Calculated properties

Calculations on the aqueous cleavage of the Si-O bond of SiF3-OTi(OH)3 (a cluster model of a silicate of Ti) by water (3 further explicit waters, in pure water, associative path) with ωB97M-V/SMD//B3LYP-D4 (remark: this method missed its lab check; the vibrations don't confirm a saddle; includes the metal's uptake of water; the metal may hold too few waters; forms with a further bridge, which can be much lower, were left out) yield an electronic energy change from the separated reactants to transition state 3 (Si-O bond dissociation) of -23.4 kJ/mol.

Calculations on an isolated slab with 8 metal-atom layers built from bulk ferroelectric Pca21 ZrO2 in the (011) orientation (polar axis ∥ c, double-sided NH3 adsorption at 1 per 38 Å² per face) with PBEsol on r2SCAN+rVV10 geometries (remark: not checked against measurements; includes the effect of the field from its faces' net charge; the bare film is only metastable; it may have no barrier to the lower form; only metastable) yield a ΔE per adsorbed NH3 with respect to the clean film (negative when adsorption is favored) of -1.100 eV.